- monoclinic hafnium(IV) oxide, Na-for-Hf substitution, net spin 1 μB at charge 0 and 0 μB at charge -1, in a metastable form at charge -1: DD-r2SCAN + one-dimensional multiphonon theory with HSE06 coupling (remark: one vibration describes it poorly; the host also self-traps holes; from an extrapolated curve; near or past the s-wave limit, so it only shows fast capture; such values missed their lab check badly, and real capture can be far faster) direct multiphonon hole capture cross-section at room temperature, charge state -1 7.3e-13 cm²